Computed values

Formula; Space group; System; Method; Theoretical Eg (direct) [eV]
GaAl2Sb3; P3m1; at 6 GPa; HSE06; 1.614
AuBa2N; No. 160; -; HSE06; 1.486
Pb2Ag2S3; No. 12; -; rVV10; 0.862
SnCaKRbO4; No. 10; +1.5% biaxial strain parallel to (001); PBEsol; 2.040